Computed values

Q: What does r2SCAN give for TiCoNiAl [Pmmm, no. 47]?
A: The density of states within about 0.2 eV of the Fermi energy is 0.772 states/eV per atom, the mean Fermi velocity ⟨v_F⟩ is 3.303 10⁵ m/s, the direction-averaged Drude plasma frequency is 4.646 eV and the direction-averaged ρλ is 8.821 10⁻¹⁶ Ω m².

Q: What does PET-OMAD-S (machine-learned potential) give for VCr2 [I4/mmm]?
A: The bulk modulus K is 224 GPa.

Task: estimate the r2SCAN result for gamma-magnesium orthogermanate (biaxial ε_∥ = +1%, (001) plane).
Answer: static k value 8.2

Q: What does PET-OMat-S (machine-learned potential) give for Ti2TaMoNb2C6 [C2, no. 5]?
A: The bulk modulus K is 289 GPa.

Q: What does DSH give for Li2Ba2ZrS5 [C2/m, no. 12]?
A: The calculated E_gap is 2.50 eV.

Task: estimate the EAM (force field) result for Mo3Co [Pm-3n, no. 223].
Answer: bulk modulus K 204 GPa

Task: estimate the PBEsol result for LaScPt2Zn [I-4m2] (+3% biaxial strain in the (001) plane).
Answer: atomic volume 20.8 Å³ per atom

Q: What does r2SCAN give for ordered LaW2Si0.5Ge1.5C [I4mm, no. 107]?
A: The atomic volume is 16.8 Å³ per atom.